Within PBEsol, the band of the antisymmetric Si-O stretch of O bonded to two Si (one mode per cell) at the reacting site before the step O-SiMe3* + BCl3 → O-BCl2* + SiMe3Cl (earlier: SiMe3(NMe2) binds at O-H and loses NMe2 as HNMe2) on α-cristobalite SiO2(101) with 4.9 single silanols per nm² (1.6 nm² cell) (remark: not checked against measurements; rough, from few k-points) is found to have an absolute IR intensity A per cell (E ∥ surface, both directions summed) of 17 km/mol.
Within PBEsol, F at the asymmetric 52.2° grain boundary (3 -4 0)/(2 -11 10) (Σ75) in CsCl-type RuAl (lowest arrangement found, 3.0 solute atoms per nm²) (remark: not checked against measurements; the solute changed the boundary's structure; counted from an added atom in the bulk, though it's lower there on a host's site) is found to have a segregation energy from an interstitial site in bulk RuAl (negative if bound) (mean per solute atom) of -3.69 eV.
The band of the Ge-H stretch of GeH bonded to three Si (one mode per cell) at the reacting site before the step Br* + H* → HBr(g) (at neighbouring atoms of two dimers in one row (Ge-Br and Ge-H)) on (2×1) Si(001) with H termination everywhere else (2.4 nm² cell) was studied in PBEsol, where its harm. freq. equals 2028 1/cm.
Within HSE06, N$_\text{O}$-Al$_\text{Hf}$ in polar orthorhombic HfO$_2$ (space group Pca2$_1$, #29) (charge -1, spin 1/2, on the O site with 3 Hf at a mean 2.10 Å, about C1 symmetry, nucleus: O with 1 Al at 1.99 Å and 2 Hf at 2.01 to 2.12 Å, 2.63 Å from the atom with the most spin) (remark: the electron may be partly the host's own) is found to have a principal component of A(¹⁷O) with the smallest absolute value of -3.04 MHz, a principal component of A(¹⁷O) with the second-largest magnitude of -3.19 MHz, an oxygen-17 hyperfine interaction tensor eigenvalue farthest from zero of -15.1 MHz and a core-polarization contribution to the ¹⁷O isotropic hyperfine coupling constant of 2.96 MHz.
Ge$_\text{Ga}$-Fe$_\text{Ga}$ in GaN (charge 0, spin 2, about C1 symmetry, nucleus: Ga with 4 N at 1.94 to 1.95 Å, 3.22 Å from the atom with the most spin) was studied in HSE06, where its net spin within the atom's Voronoi cell equals 0.006 electrons, its site-projected net spin of s character (PAW sphere) equals 0.001 electrons, its atomic p spin population ρ$_p$ (PAW sphere) equals 0.001 electrons and its d-projected spin magnetization within the atom's PAW sphere equals 0.002 electrons.
Within PBEsol ΔSCF on r2SCAN+rVV10 geometries, a Cl atom (bonded to B) of intact adsorbed BCl3 on bare, unpassivated amorphous Al$_2$O$_3$ (coverage 0.90 per nm²) (remark: its lab check passed, but had no case like this; one small patch, and a learned potential made the glass; at best metastable, as a reacted form is lower; a bond of the surface opens) is found to have a Cl 2p3/2 binding energy (referenced to the vacuum level of the adsorbate-free surface, calibrated to one measured line) of 205.16 eV.
C$_\text{Si}$-C$_\text{Si}$ in 3C-SiC (space group F$\bar{4}$3m, #216) (3C polytype, charge +1, spin 1/2, about Cs symmetry, nucleus: C with 3 C at 1.52 to 1.53 Å, part of the defect, 2.69 Å from the atom with the most spin) was studied in HSE06, where its principal ¹³C hyperfine coupling constant of smallest magnitude equals 4.08 MHz, its intermediate-magnitude principal value of the ¹³C hyperfine tensor equals 8.84 MHz, its ¹³C hyperfine tensor eigenvalue with the largest absolute value equals 8.87 MHz and its core-polarization contribution to the ¹³C isotropic hyperfine coupling constant equals 3.50 MHz.
Within r²SCAN, the point defect W$_\text{i}$ in NiSi$_2$ (space group Fm$\bar{3}$m, #225) (remark: not checked against measurements; the real crystal may never be dilute in its defects) is found to have an E$_f$ − E$_f$,min for W sites, Ni-rich limit bounded by zero native defect formation energy of 0.41 eV.
Within PW6B95-D3(BJ)//ωB97X-D3(BJ), the gas-phase insertion Ru(CH3)Cp(CO)2 + SiCl2 → Ru(SiCl2CH3)Cp(CO)2 (remark: the same calculation in ωB97M-V missed its lab check on transition metals' reaction enthalpies) is found to have a reaction enthalpy ΔH$_r$ (298 K) of -303.6 kJ/mol.
the reaction Rh(Me-amd)(CO)2* → Rh(CO)2* + Me-amd* on Rh(111) precovered with 7.6 CO per nm² (1.57 nm² cell, Me-amd: N,N'-dimethylacetamidinate) was studied in harmonic transition-state theory on optB88-vdW//rev-vdW-DF2 (remark: the same calculation in rev-vdW-DF2 missed its lab check on clean surfaces' barriers; may be too fast, as any rise to the separated fragments isn't counted), where its log10(k$_f$/s⁻¹) at 200 °C equals 11.0, its log10(k$_f$/s⁻¹) at 300 °C equals 11.6 and its log10(k$_f$/s⁻¹) at 400 °C equals 12.0.
Within HSE06, the point defect Na$_\text{Al}$ in AlN (charge -1, spin 1/2, about Cs symmetry, nucleus: N with 3 Al at 1.88 to 1.91 Å and 1 Na at 2.22 Å, with the most spin) is found to have a smallest-magnitude principal value of the ¹⁴N hyperfine tensor of -15.2 MHz, an intermediate-magnitude principal value of the ¹⁴N hyperfine tensor of -15.2 MHz, a largest-magnitude principal value of the ¹⁴N hyperfine tensor of 93.0 MHz and a core contribution to A$_{iso}$(¹⁴N) of -35.8 MHz.
A Zn atom (bonded to 5 O; to 4 O without the defect; 3.00 Å from the defect) at an O vacancy (charge +2; the missing O was bonded to 4 Zn; nearest metals Zn at 1.9 Å, Zn at 2.1 Å, Zn at 2.4 Å, Zn at 3.0 Å and Zn at 3.3 Å) in amorphous oxide of Ga and Zn in the atomic ratio 1:2 was studied in r²SCAN (remark: such values missed their lab check; a learned potential made the glass), where its zinc-67 quadrupolar coupling C_Q equals -23.6 MHz and its η (EFG) equals 0.58.
I migration by the interstitial mechanism in IrO2 (space group P42/mnm) (at the highest saddle for diffusion in three dimensions, I next to 5 O and 2 Ir) was studied in r²SCAN, where its minimum I-O distance equals 2.07 Å, its minimum I-Ir distance equals 2.37 Å, its distance from I to the nearest ideal O lattice site equals 1.50 Å and its I hop length equals 1.39 Å.
Within transition-state theory with Eckart tunneling on ωB97M-V//ωB97X-D3(BJ), the gas-phase formation of GeH$_2$I$_2$ and H$_2$ from GeH$_3$I and HI by protonolysis (remark: this method missed its lab check on rates) is found to have a log10 of the fraction of collisions leading to reaction at 100 °C (high-pressure limit) of -25.0, a log10 of the fraction of collisions leading to reaction at 200 °C (high-pressure limit) of -20.5, a log10 of the fraction of collisions leading to reaction at 300 °C (high-pressure limit) of -17.4 and a log10 of the fraction of collisions leading to reaction at 400 °C (high-pressure limit) of -15.3.
Within r2SCAN+rVV10, an unsupported (0001) nanosheet of 10 cation layers taken from the wurtzite polymorph of ZnO (P6_3mc) (2×2 cell, with 2 × (OH⁻ added on the positive face and H⁺ added on the negative face) per 36 Å² cell) (remark: not checked against measurements) is found to have an interlayer spacing between cation layers 7 and 8 (numbered from the positively polarized surface) of 2.606 Å, an interlayer spacing between cation layers 8 and 9 (numbered from the positively polarized surface) of 2.605 Å and an interlayer spacing between cation layers 9 and 10 (numbered from the positively polarized surface) of 2.613 Å.
Within rev-vdW-DF2, CH3 adsorbed on Ir(111) precovered with 3.9 CO per nm² (1.03 nm² cell) is found to have a shortest C–Ir bond length between adsorbate and surface of 2.13 Å and an internal C-H bond length of the adsorbate of 1.10 Å.
Within detailed balance with unit sticking on optB88-vdW//rev-vdW-DF2, Al(iPr-amd)(CH3)2 adsorbed on Al/Cu-terminated θ-CuAl2(101) (iPr-amd: N,N'-diisopropylacetamidinate) (remark: the same calculation in rev-vdW-DF2 missed its lab check on binding energies) is found to have a log10 of the rate constant for desorption in s⁻¹ at 200 °C of 8.7, a log10 of the rate constant for desorption in s⁻¹ at 300 °C of 10.7 and a log10 of the rate constant for desorption in s⁻¹ at 400 °C of 12.0.
Within r2SCAN+rVV10, a free-standing (111) film of 5 cation layers cut from polar orthorhombic (Pca21) ZrO2 (polar axis c, at -1.5% biaxial strain, bare) (remark: not checked against measurements; it may have no barrier to the lower form; only metastable) is found to have a vacuum level difference between the polar faces (positive minus negative) of -1.97 eV.
An In atom (with a share of the trapped electrons; neighbours O at 2.21, 2.29, 2.35, 2.39 and 2.44 Å; nearest metal In at 3.02 Å; 3.25 Å from the defect) at an O vacancy holding one H (charge -1; as H on metal; the missing O was bonded to 2 In, 1 Ga and 1 Zn; nearest metals Zn at 1.8 Å, Ga at 2.0 Å, In at 2.2 Å, In at 2.6 Å and In at 3.3 Å) in amorphous indium gallium zinc oxide with an atomic ratio of In:Ga:Zn = 3:2:1 was studied in HSE06 ΔSCF on r2SCAN geometries (remark: not checked against measurements; a learned potential made the glass; it may ionize in a larger cell; metals trap two of the electrons, and in HSE06 such forms are almost never as stable as charge +1; includes a lasting rearrangement of the glass; without the cell's charged background, about 0.2 eV higher per unit of positive charge), where its ΔE$_B$(In 3d) with respect to the pristine-film In average equals -0.29 eV.
Within HSE06//r2SCAN+rVV10, the removal of one surface atom as LaBr3(g) on reconstructed hydroxylated hexagonal La$_2$O$_3$(0001) (OH-terminated) with 5.0 OH/nm² replaced by Br (1.20 nm² cell) (remark: not checked against measurements; a rebuilt layer, which a real surface needn't reach; an upper bound) is found to have a minimum removal energy over the sites sampled, any ligands coming from the surface of 5.10 eV.
Within r²SCAN, an O atom (bonded to 1 In and 2 Ga; 3.67 Å from the defect) at interstitial H (charge +1; as a hydroxyl; nearest metals Ga at 2.5 Å, Ga at 2.5 Å, In at 2.8 Å, In at 2.8 Å and Ga at 3.2 Å) in InGaZnO$_4$ in the amorphous state (remark: not checked against measurements; a learned potential made the glass; includes a lasting rearrangement of the glass; without the cell's charged background, about 0.2 eV higher per unit of positive charge; with the core hole its sign may differ) is found to have an initial-state O 1s core-level binding energy shift relative to the O average in the defect-free film of -0.32 eV and an initial-state contribution to the O 1s binding energy shift, referenced to the same atom with no defect present of -0.36 eV.
Within harmonic transition-state theory on RPBE//rev-vdW-DF2, the decomposition of adsorbed SiF$_3$I to adsorbed SiF$_3$ and adsorbed I on silicon-terminated HfSi(210) (indexed with b < c < a) is found to have a log10(k$_f$/s⁻¹) at 200 °C of 8.4, a log10(k$_f$/s⁻¹) at 300 °C of 9.0, a log10(k$_f$/s⁻¹) at 400 °C of 9.5, a log10 k$_b$ (s⁻¹ per site, unit coverages) at 300 °C of -0.4 and a log10 of the reactive uptake coefficient per gas-surface collision at T = 300 °C of -7.0.
Within rev-vdW-DF2, intralayer interstitial Mn in free-standing monolayer MoSe$_2$ (2H phase) (remark: the same atoms are lower as another defect; not checked against measurements) is found to have a neutral defect formation energy (α-manganese reference) of 3.04 eV.
Within r²SCAN, an O atom (bonded to 2 Ga and 2 Zn; 3.24 Å from the defect) at an O vacancy holding two H (charge +2; as one H on metal and a hydroxyl; the missing O was bonded to 2 Ga and 1 Zn; nearest metals Ga at 1.8 Å, Zn at 2.2 Å, Ga at 2.9 Å, Zn at 3.1 Å and Ga at 3.2 Å) in amorphous oxide of Ga and Zn in the atomic ratio 1:1 (remark: not checked against measurements; a learned potential made the glass; without the cell's charged background, about 0.2 eV higher per unit of positive charge; with the core hole its sign may differ) is found to have an initial-state O 1s core-level binding energy shift relative to the O average in the defect-free film of 0.81 eV and an initial-state contribution to the O 1s binding energy shift, referenced to the same atom with no defect present of -0.25 eV.